monoclinic YLu₂F₃Br₆ (space group No. 12), -0.5% uniaxial strain along [001] by r2SCAN+D3(BJ) -> lowest optical-branch frequency at the BZ center (negative for an imaginary mode) 41.68 1/cm
chalcopyrite BeSiN₂, +2% biaxial strain in the (110) plane by DFT-PBEsol -> calculated Eg 3.38 eV
tetragonal V₂MoSi₂ (space group No. 127) by DFT-PBEsol -> volume 13.2 A^3/atom
rhombohedral GeSnSeTe (space group No. 166) by PET-OMat-S (machine-learned potential) -> volume 27.4 A^3/atom
monoclinic Li₄TeSeS₄ (space group No. 12) by DFT-PBEsol -> B0 42 GPa
monoclinic Cu₂CdSnS₂Se₂ (space group No. 5) by DFT (LDA) -> calculated Eg 0.00 eV
trigonal SrZrPt₂Zn₂ (space group No. 164) by PET-OMAD-S (machine-learned potential) -> arithmetic mean of the Voigt and Reuss shear moduli 25.52 GPa, E_VRH 69.24 GPa, elastic stiffness constant C11 152.3 GPa, elastic stiffness constant C12 108.1 GPa, elastic stiffness constant C13 42.37 GPa, elastic stiffness constant C33 91.57 GPa
cubic Pt₂CuIn (space group No. 225) by DFT (LDA) -> E_form -0.30 eV/atom
LaHfAs (space group P4/nmm) by DFT-PBEsol -> in-plane ρ0 × λ (⊥ c) 25.66 10⁻¹⁶ Ω m², bulk resistivity × MFP, c direction 34.82 10⁻¹⁶ Ω m², Poisson's ratio (Hill) 0.326, longitudinal acoustic velocity (polycrystalline average) 3.781 km s⁻¹, isotropic aggregate VS 1.920 km s⁻¹, Debye temperature from elastic wave velocities 223.5 K
rhombohedral Pb₄SnSe₂Te₃ (space group No. 160), -4.5% biaxial strain in the (0001) plane by DFT-PBEsol -> strain energy 26.43 meV/atom, half-trace of the in-plane stress tensor (compression negative) -2.974 GPa
cubic NbNi₃ (space group No. 223) by DFT (r2SCAN) -> E_form -0.20 eV/atom; vs measured: NbNi3 (δ): formation enthalpy = -130 kJ/mol
AgCdGaSe3 (space group Cm), on the lattice of AgCdInSe3 by hybrid DFT (HSE06) -> calculated Eg (direct) 0.718 eV
Ga7NP3Sb3 (space group R3m) by DFT-PBEsol -> calculated Eg 0.00 eV
V5RhSi2 (space group P-4m2) by MACE-MPA-0 (machine-learned potential) -> elastic stiffness constant C44 80.35 GPa, Poisson's ratio (Hill) 0.299, longitudinal acoustic velocity (polycrystalline average) 6.886 km s⁻¹, isotropic aggregate VS 3.688 km s⁻¹, Debye temperature from elastic wave velocities 522.8 K
trigonal HfPt₃S₆Se₂ (space group No. 156) by HSE06+D3(BJ) -> me* 0.58 m0
tetragonal ordered Hf₀.₂₅Zr₀.₇₅C (space group No. 139) by PET-OMAD-S (machine-learned potential) -> lowest optical-branch frequency at the BZ center (negative for an imaginary mode) 161.2 1/cm